{"compound": "cubic LuGa3", "space_group": "Pm-3m", "system": "uniaxial strain ε = +3% along [111]", "method": "optB88-vdW", "DOS within ~0.2 eV of EF [states/eV per atom]": 0.376, "mean magnitude of the group velocity on the Fermi surface [10⁵ m/s]": 7.870, "E_strain [meV atom⁻¹]": 5.610, "applied uniaxial stress (σ > 0 for tension) [GPa]": 2.718}
{"compound": "Mn4HgPb", "space_group": "P-6m2", "system": "+2.4% biaxial strain in the (10-10) plane", "method": "PBEsol", "DOS within ~0.2 eV of EF [states/eV per atom]": 0.921, "degree of spin polarisation around EF [%]": 14.30, "maximum local spin moment [μ_B]": 3.497, "average of the two in-plane principal stresses (tension taken as positive) [GPa]": 3.376}
{"compound": "rhombohedral Ta2CAl", "space_group": "R-3m", "method": "PBEsol", "DOS within ~0.2 eV of EF [states/eV per atom]": 0.647, "mean magnitude of the group velocity on the Fermi surface [10⁵ m/s]": 4.065}
{"compound": "rhombohedral Ti2NbTa2C5", "space_group": "R3m", "system": "ε_biax = -0.5% in the (0001) plane", "method": "PBE", "DOS within ~0.2 eV of EF [states/eV per atom]": 0.306, "E_strain [meV atom⁻¹]": 1.036, "average of the two in-plane principal stresses (tension taken as positive) [GPa]": -3.023}